Simulation summary

r2SCAN + Kubo-Greenwood on PBEsol geometries gives randomly distributed substitutional Ge on Al sites in aluminium (space group Fm-3m, cubic) (defect-to-lattice-site ratio 5.8:100, frozen ions, orientationally averaged) a residual resistivity of 4.2 μΩ cm and a residual resistivity per defect concentration of 0.73 μΩ cm per % of sites.

HSE06 ΔSCF predicts that a Si atom (bonded to 4 O at 1.60 to 1.65 Å; 3.5 Å from the defect's centre; 4.3 Å into the amorphous SiO2 from the other interface) at interstitial H (charge +1; 6.7 Å into the amorphous SiO2 from the interface) in a stack of interface model of monoclinic HfO2(001) on a-SiO2 (remark: atoms' shifts narrowly missed their lab check; one small model of the interface; the frozen core made Si's shifts 12% too large in test molecules) has a core-level Si 2p binding-energy shift (relative to the same atom without the defect) of 0.82 eV.

ωB97X-D3(BJ) gives the transition state for the gas-phase addition reaction CrO2Cl2 + BCl3 → CrO(BCl2O)Cl3 (step 2 of 2 on the singlet surface) a magnitude of the imaginary frequency of 190 cm-1 and a total Hirshfeld charge on the first reactant's atoms of 0.06 e.

LAK on r2SCAN geometries predicts that Si-doped In2O3 (Ia-3, 4.8×10²⁰ cm⁻³, 1.56% of In sites substituted) (neutral impurity under periodic boundary conditions, site surrounded by 6 O, site-symmetry group -3, cell held at the undoped r2SCAN lattice, without spin-orbit coupling) (remark: not checked against measurements; another form is close in energy, and other methods may prefer it) has a Fermi level above the conduction band edge (undoped host with as many electrons in jellium) of 0.814 eV.

PBEsol gives monoclinic (P21/c) HfO2 with Al on 12.5% of the cation sites and Mo on 6.25% of the cation sites (stress-free, one quasi-random Hf26Al4Mo2O64 cell) (remark: not checked against measurements) a mean optical permittivity of 5.07.

PBEsol on HSE06 geometries gives a Sn–vacancy defect pair (Sn_Ga–V_As) in gallium monoarsenide (charge +1, spin 1/2, about Cs symmetry, nucleus: Ga with 4 As at 2.45 to 2.47 Å, 4.15 Å from the atom with the most spin) (remark: this charge is never the stable one) a net spin on the atom (in its Voronoi cell) of 0.026 electrons.

ωB97X-D3(BJ) gives the first-order saddle point of the gas-phase ligand-exchange reaction Ti(CH3)Cl3 + SiH3N(CH3)2 -> Ti(N(CH3)2)Cl3 + SiH3CH3 (on the S = 0 spin surface) a magnitude of the imaginary frequency of 283 cm-1, a Ti-Si distance (additional bond between the two reactants) of 2.59 Å, a Ti-Si Mayer bond order (additional bond between the two reactants) of 0.38, a Ti-H distance (additional bond between the two reactants) of 2.03 Å, a Ti-H Mayer bond order (additional bond between the two reactants) of 0.26 and a total Hirshfeld charge on the first reactant's atoms of -0.10 e.

HSE06 predicts that a Cu substitutional on Zn (Cu_Zn) in cubic zinc monosulfide (atoms exchanged with reservoirs of the pure elements) (remark: not checked against measurements) has a formation energy with Fermi level in mid gap of 1.37 eV, a most stable charge with Fermi level in mid gap of -1 e, a formation energy with Fermi level at valence band top (charge 0) of 1.98 eV and a formation energy with Fermi level at valence band top (charge -1) of 3.06 eV.

RPBE gives B diffusion along the Σ17 (530)[001] symmetric tilt grain boundary in bcc Mo (remark: the same calculation in r2SCAN missed its lab check) a migration barrier of the interstitial B (along [001]) of 2.37 eV and a migration barrier of the interstitial B (along [3-50]) of 2.44 eV.

PBE0-D3(BJ)/SMD//B3LYP-D4 gives Si–N bond cleavage in SiF3-NHCH3 (a cluster model of SiCN) by F⁻ in aqueous solution (1 M etchant, 3 more waters treated explicitly, associative channel) (remark: this method missed its lab check; no saddle was found, so a constrained structure stands in for it) a Gibbs energy of the first transition state relative to the separated reactants (Si-F forms, 25 °C) of 28.8 kJ/mol.

r2SCAN+rVV10 on rev-vdW-DF2 geometries predicts that an ordered monolayer of the alkyne C12H5F17 (R-C≡CH → RCC* + ½ H2, R = 1H,1H,2H,2H-perfluorodecyl) on adsorbate-free Cu(100) surface (remark: this kind of calculation missed its lab check) has a packing density with the lowest energy per molecule (out of 2.25, 2.63 and 3.16) of 3.16 molecules/nm².

r2SCAN on r2SCAN+rVV10 geometries predicts that the reaction Si-N + HCl → Si-Cl + H-N of one molecule with one Si-N bond in amorphous Si2N2O (at one 1.76 Å bond picked as typical, with the attacked Si bonded to 1 O and 3 N, and the leaving N to 3 Si at angles of 134° and 139° to the bond) (remark: barely checked against measurements; a learned potential made the glass; probably about 0.2 eV too low, to judge by coupled cluster on molecules) has a transition-state energy (relative to the free gas and the empty glass) of 3.28 eV and an activation barrier (from the molecule's lowest state beside the bond) of 0.60 eV.

BEEF-vdW on rev-vdW-DF2 geometries gives an ordered monolayer of the thiol C6H6S (R-SH → RS* + ½ H2, R = phenyl) on bare WC(0001), ending in W (remark: this kind of calculation missed its lab check; at one density or more, a ring has leant over, and binds through its carbons) a packing density with the lowest energy per molecule (out of 3.42, 3.9 and 4.55) of 4.55 molecules/nm².

transition-state theory on RPBE with r2SCAN+rVV10's prefactor gives a single Al adatom at an A step (with a square microfacet) of Zn(0001) (remark: the same calculation in r2SCAN+rVV10 missed its lab check on barriers; the adatom is metastable, as it's lower once it enters or rearranges the surface) a rate per path of descending the step by a hop (25 °C) of 8.4e+09 s⁻¹, a rate per path of descending the step by a hop (100 °C) of 2.5e+10 s⁻¹ and a rate per path of descending the step by a hop (250 °C) of 8.9e+10 s⁻¹.

r2SCAN gives a Ca–vacancy defect pair (Ca_Ga–V_O) in monoclinic gallium sesquioxide (charge-state-specific ground-state geometry) (remark: the supercell may bias an open shell's anisotropy; not checked against measurements) a lowest principal value of the elastic dipole (positive if it expands the crystal) (charge +2, Fermi level at the valence band top) of 1.6 eV, a middle principal value of the elastic dipole (positive if it expands the crystal) (charge +2, Fermi level at the valence band top) of 6.2 eV and a highest principal value of the elastic dipole (positive if it expands the crystal) (charge +2, Fermi level at the valence band top) of 10.0 eV.

rev-vdW-DF2 gives the reaction Ti(CH3CH(CH3)O)4* → Ti(CH3CH(CH3)O)3(CH3C(CH3)O)* + H* on Si/Ti-terminated C54-TiSi2(131) (axes a < b < c) a C-H distance in the transition state (breaking bond) of 1.80 Å, a magnitude of the transition state's imaginary frequency (rigid slab) of 450 cm-1, a net Bader charge on the adsorbate in the transition state of -0.60 e and a zero-point correction to the forward barrier of -0.20 eV.

r2SCAN predicts that an O atom (bonded to 4 Zn; 3.29 Å from the defect) at an O vacancy holding one H (charge +1; as H on metal; the missing O was bonded to 4 Zn; nearest metals Zn at 1.9 Å, Zn at 2.0 Å, Zn at 2.0 Å, Zn at 3.0 Å and Zn at 3.5 Å) in amorphous In-Zn-O with In:Zn = 1:3 (remark: not checked against measurements; a learned potential made the glass; without the cell's charged background, about 0.2 eV higher per unit of positive charge; with the core hole its sign may differ) has an initial-state O 1s binding-energy shift (relative to its element's mean in the defect-free film) of -0.36 eV and an initial-state O 1s binding-energy shift (relative to the same atom without the defect) of 0.00 eV.

PBE0-D3(BJ)/SMD//B3LYP-D4 with 12 explicit outer waters predicts that the complexation reaction [Co(C3H2O4)(H2O)4]⁺ + C3H2O4²⁻ → [Co(C3H2O4)2(H2O)2]⁻ + 2 H2O in water (ligand, in any protonation state: malonate) (remark: the same calculation in ωB97M-V/SMD missed its lab check; the method's mean absolute error on like measurements is 3.3 log units; a structure keeps a stray imaginary mode) has a log10 of the binding constant at 25 °C of 7.7.

r2SCAN-D4//ωB97X-D3(BJ) predicts that the MoO2(CH3)2···Al(CH3)2Cl product complex formed by gas-phase ligand exchange between MoO2(CH3)Cl and Al(CH3)3 (calculated as a singlet) (remark: not checked against measurements) has an enthalpy at 298 K relative to the separated reactants of -154.5 kJ/mol.

PBEsol + Kubo-Greenwood predicts that randomly distributed substitutional V on W sites in wolfram (space group Im-3m, cubic) (defect-to-lattice-site ratio 25.0:100, frozen ions, orientationally averaged) (remark: the extrapolation to zero broadening is over 20% unsure; spin-orbit coupling, which is left out, would probably raise it) has a residual resistivity of 3.7 μΩ cm and a residual resistivity per defect concentration of 0.15 μΩ cm per % of sites.

r2SCAN predicts that an O atom (bonded to 3 In and 1 Zn; to 4 In and 1 Zn without the defect; 3.30 Å from the defect) at an O vacancy (charge 0; the missing O was bonded to 3 In; nearest metals In at 2.0 Å, In at 2.3 Å, In at 2.6 Å, Zn at 3.2 Å and Zn at 3.3 Å) in amorphous In-Zn-O with In:Zn = 1:1 (remark: not checked against measurements; a learned potential made the glass; it may ionize in a larger cell; with the core hole its sign may differ) has an initial-state O 1s binding-energy shift (relative to its element's mean in the defect-free film) of 0.33 eV and an initial-state O 1s binding-energy shift (relative to the same atom without the defect) of -0.06 eV.

ωB97M-V//r2SCAN+rVV10 predicts that AlEt3 adsorbed on aminated monoclinic HfO2(001), with 3.8 bridging NH2 and 3.8 bridging OH per nm² (molecular adsorbate, areal density 0.95 nm⁻²) (remark: not checked against measurements; counts from the monomer, though the vapour can be largely dimers; the surface is metastable, as it has a lower form) has an adsorption energy (negative if bound) of -1.90 eV.

r2SCAN+rVV10 gives the etch step (*O)2SiF2 + H(g) → (*O)SiHF2 + *O• (H• breaking the Si-O back bond, from the Si side; once the site has reacted with 1 HF) on amorphous SiO2 with a surface OH density of 4.1 nm⁻² (initial bond lengths of one Si at the site: Si–F 1.57, 1.58 Å and Si–O 1.60, 1.61 Å, 1.61 Å bond cleaved, 1.45 nm² cell) (remark: not checked against measurements; one patch of a glass that a learned potential made; one site of one small amorphous model; the surface is metastable, as it has a lower form) an adsorption energy before reaction (negative if bound) of -0.11 eV and a reaction energy (from the separated reactants to the product, at the best site found) of 1.57 eV.

r2SCAN-D4//ωB97X-D3(BJ) gives an intermediate (IM) formed from ZrF4 and SiF2 en route to the insertion product Zr(SiF3)F3 in the gas phase (2S+1 = 1, both reactant-side and product-side bonds present) (remark: not checked against measurements) an enthalpy at 298 K relative to the separated reactants of -82.1 kJ/mol.

LAK on r2SCAN geometries gives an In atom (bonded to 5 O; 3.81 Å from the defect) at interstitial H (charge -1; as a hydroxyl; nearest metals Ga at 2.4 Å, Ga at 2.5 Å, In at 2.5 Å, Ga at 3.3 Å and Ga at 3.5 Å) in amorphous mixed oxide of indium, gallium and zinc in the atomic proportions 1:4:1 (remark: such values missed their lab check, which had only other elements; a learned potential made the glass; the structure isn't a minimum in HSE06; metals trap two of the electrons, and in HSE06 such forms are almost never as stable as charge +1; includes a lasting rearrangement of the glass; the sign means little, as η is near 1) a quadrupole coupling C_Q of ¹¹⁵In of 166 MHz.

HSE06 gives H interstitial near the interface of a-Al2O3 and the (-201) face of β-phase Ga2O3 (5.0 Å into the β-Ga2O3 from interface 2, bonded to 1 O at charge +1, bonded to 2 Ga at charge -1) (remark: one site in one model) a net spin moment (charge state -1) of 0.00 μB, a length of the H atom's shortest bond, to Ga (charge state -1) of 1.685 Å and an intrinsic atomic orbital (IAO) charge of the H atom (charge state -1) of -0.16 e.

r2SCAN predicts that interstitial K in Zn4SeS3 (space group P-43m) (an ordered alloy) has a Bader charge of the K atom (defect charge +1) of 0.66 e.

HSE06 predicts that interstitial Si (Si_i) in ScAl7N8 (space group Cm, monoclinic) (ordered compound, μ_i set to the pure elements) (remark: a lower state may be missing; not checked against measurements) has a formation energy with Fermi level in mid gap of 5.50 eV, a most stable charge with Fermi level in mid gap of 2 e, a formation energy with Fermi level at valence band top (charge +2) of 0.15 eV and a formation energy with Fermi level at valence band top (charge 0) of 7.54 eV.

harmonic transition-state theory on r2SCAN+rVV10//rev-vdW-DF2 predicts that the reaction Si3H8* → SiH3SiHSiH3* + H* on Si-terminated tetragonal MoSi2(112) precovered with 6.5 Br per nm² (1.24 nm² cell) (remark: the same calculation in rev-vdW-DF2 missed its lab check on clean surfaces' barriers; the layer has a lower arrangement that the search missed; the surface itself rearranges; the layer rearranges into a higher form than its reference, and a lower one may exist) has a log10 of the reaction probability per collision from the gas (300 °C, if the layer doesn't block it) of -11.5.

r2SCAN predicts that an Y–F defect pair (Y_Ca–F_i) in fluorite calcium difluoride (charge-state-specific ground-state geometry) (remark: not checked against measurements) has a lowest principal value of the elastic dipole (positive if it expands the crystal) (charge 0) of 2.0 eV, a middle principal value of the elastic dipole (positive if it expands the crystal) (charge 0) of 2.3 eV and a highest principal value of the elastic dipole (positive if it expands the crystal) (charge 0) of 2.3 eV.

r2SCAN gives a Ga atom (bonded to 4 O; 3.87 Å from the defect) at interstitial H (charge -1; as H on metal; nearest metals Zn at 1.6 Å, Zn at 1.8 Å, Ga at 3.2 Å, Ga at 3.4 Å and Zn at 3.5 Å) in amorphous Ga-Zn-O with Ga:Zn = 1:2 (remark: such values missed their lab check; a learned potential made the glass; usually not the lowest form at this charge; includes a lasting rearrangement of the glass) a quadrupole coupling C_Q of ⁷¹Ga of 14.4 MHz and a field-gradient asymmetry η of 0.53.

LAK ΔSCF on r2SCAN geometries gives a Ga atom (neighbours O at 1.82, 1.89 and 1.93 Å; H at 1.56 Å; nearest metal Ga at 2.88 Å; 1.56 Å from the defect) at an O vacancy with one H 3.0 Å away (charge +1; as H on metal; the missing O was bonded to 2 In and 2 Ga; the metals nearest to the vacant site are In at 2.2 Å, Ga at 2.4 Å, Ga at 2.4 Å, In at 2.8 Å and Ga at 3.4 Å) in amorphous In-Ga-O with In:Ga = 1:1 (remark: not checked against measurements; a learned potential made the glass; without the cell's charged background, about 0.2 eV higher per unit of positive charge) a core-level Ga 2p binding-energy shift (relative to its element's mean in the defect-free film) of -0.16 eV.